We ran r²SCAN on cubic BN and found that its ion-clamped dielectric constant (r²SCAN) is 4.45. Experiment gives BN (F-43m) an electronic permittivity of 4.5 (zincblende).

We ran r²SCAN on LuBO3 (space group P31) and found that its ion-clamped dielectric constant (r²SCAN) is 3.46.

When CaGaGeN3 (space group Cc) is calculated with r²SCAN, the ion-clamped dielectric constant (r²SCAN) is 5.09.